{"compound": "fluorite CoSi₂(111)/CoSi₂(111) interface (Si termination on both sides) with 3.3 × 10¹⁴ O atoms/cm²", "system": "listed from the bottom up, close-packed rows parallel, the two leads aligned", "method": "r2SCAN", "remark": "an idealized interface; a lower structure may exist", "electrons lost per unit area by the O (Bader analysis, negative if gained) [e/nm²]": -5.5}
{"compound": "hcp Ru(0001) / 3.1 O atoms per nm² / CsCl-type RuAl(110) junction", "system": "listed from the bottom up, matched at 15:8 surface cells, strained by up to 2%, close-packed rows parallel", "method": "r2SCAN", "remark": "an idealized interface", "electrons lost per unit area by the O (Bader analysis, negative if gained) [e/nm²]": -5.0}
{"compound": "fluorite NiSi₂(111)/NiSi₂(111) interface (Si termination on both sides) with 8 × 10¹⁴ O atoms/cm²", "system": "listed from the bottom up, close-packed rows parallel, the two leads twinned", "method": "r2SCAN", "remark": "an idealized interface", "electrons lost per unit area by the O (Bader analysis, negative if gained) [e/nm²]": -13.5}
{"compound": "D513 Ni2Al3(11-20) / 7.4 O atoms per nm² / D513 Ni2Al3(11-20) junction", "system": "listed from the bottom up, close-packed rows parallel", "method": "r2SCAN", "remark": "an idealized interface; a lower structure may exist", "electrons lost per unit area by the O (Bader analysis, negative if gained) [e/nm²]": -13.2}
{"compound": "bcc Mo(110) / 3.1 O atoms per nm² / hcp Ru(0001) junction", "system": "listed from the bottom up, matched at 14:15 surface cells, strained by up to 1.4%, each crystal's close-packed rows turned from the last one's by 11°", "method": "r2SCAN", "remark": "an idealized interface", "electrons lost per unit area by the O (Bader analysis, negative if gained) [e/nm²]": -3.7}
{"compound": "C54-TiSi₂(001)/C54-TiSi₂(001) interface containing O at an areal density of 15.3 × 10¹⁴ atoms/cm²", "system": "listed from the bottom up, close-packed rows parallel, with a the shortest axis and c the longest", "method": "r2SCAN", "remark": "an idealized interface; a lower structure may exist", "electrons lost per unit area by the O (Bader analysis, negative if gained) [e/nm²]": -23.5}
{"compound": "Mo(110)/Cu(111) (bcc/fcc) contact with an interlayer of 2.6 O atoms per nm²", "system": "listed from the bottom up, matched at 11:14 surface cells, strained by up to 1.7%, each crystal's close-packed rows turned from the last one's by 4°", "method": "r2SCAN", "remark": "an idealized interface", "electrons lost per unit area by the O (Bader analysis, negative if gained) [e/nm²]": -3.0}
{"compound": "Mo/O/Mo sandwich with bcc (001) leads and an O coverage of 3.4 atoms/nm²", "system": "listed from the bottom up, close-packed rows parallel", "method": "r2SCAN", "remark": "an idealized interface", "electrons lost per unit area by the O (Bader analysis, negative if gained) [e/nm²]": -4.0}
{"compound": "bcc Mo(110) / 44.3 O atoms per nm² / bcc W(110) junction", "system": "listed from the bottom up, strained by up to 0.3%, close-packed rows parallel", "method": "r2SCAN", "remark": "an idealized interface; a lower structure may exist", "electrons lost per unit area by the O (Bader analysis, negative if gained) [e/nm²]": -49.8}
{"compound": "the FeB-type TiSi(010) / 3.1 O atoms per nm² / FeB-type TiSi(010) junction", "system": "listed from the bottom up, close-packed rows parallel", "method": "r2SCAN", "remark": "an idealized interface; a lower structure may exist", "electrons lost per unit area by the O (Bader analysis, negative if gained) [e/nm²]": -4.7}
{"compound": "the Os2Al3-type Ru2Al3(110) / 3.2 O atoms per nm² / Os2Al3-type Ru2Al3(110) junction", "system": "listed from the bottom up, close-packed rows parallel", "method": "r2SCAN", "remark": "an idealized interface", "electrons lost per unit area by the O (Bader analysis, negative if gained) [e/nm²]": -5.6}
{"compound": "TaSi₂/O/TaSi₂ stack ((0001)-oriented C40 leads, 3.4 O atoms/nm²)", "system": "listed from the bottom up, close-packed rows parallel", "method": "r2SCAN", "remark": "an idealized interface", "electrons lost per unit area by the O (Bader analysis, negative if gained) [e/nm²]": -5.6}
{"compound": "hcp Ru(0001) / 3.5 O atoms per nm² / fcc Rh(111) junction", "system": "listed from the bottom up, strained by up to 0.3%, close-packed rows parallel", "method": "r2SCAN", "remark": "an idealized interface; a lower structure may exist", "electrons lost per unit area by the O (Bader analysis, negative if gained) [e/nm²]": -2.9}
{"compound": "the fcc Rh(111) / 14.2 O atoms per nm² / fcc Rh(111) junction", "system": "listed from the bottom up, close-packed rows parallel, the two leads twinned", "method": "r2SCAN", "remark": "an idealized interface; a lower structure may exist", "electrons lost per unit area by the O (Bader analysis, negative if gained) [e/nm²]": -11.7}